Simulation summary

| Formula | Symmetry | Theory | Remark | Result |
|---|---|---|---|---|
| CuTaO$_3$ | #12 | r2SCAN + spin-orbit coupling | The undoped crystal's own electrons and holes change the coefficient by 10 μV/K or more up to 10¹⁸ per cm³ at 900 K, and the second set's often at heavier doping and lower temperature too. Those values hang on the gap, and on giving electrons and holes the same relaxation time. r2SCAN usually makes a gap too narrow. HSE06 gives these bands a gap of 2.84 eV; The holes are so heavy that they may hop rather than move in bands, which the calculation assumes | undoped Seebeck coefficient at 900 K -634 uV/K |
| ordered CuIn$_{0.5}$Al$_{0.5}$Se$_{0.5}$S$_{1.5}$ | #1 | r2SCAN + spin-orbit coupling | The undoped crystal's own electrons and holes change the coefficient by 10 μV/K or more up to 10¹⁸ per cm³ at 900 K, and the second set's often at heavier doping and lower temperature too. Those values hang on the gap, and on giving electrons and holes the same relaxation time. r2SCAN usually makes a gap too narrow. HSE06 gives these bands a gap of 1.87 eV | undoped Seebeck coefficient at 600 K -639 uV/K; undoped Seebeck coefficient at 900 K -436 uV/K |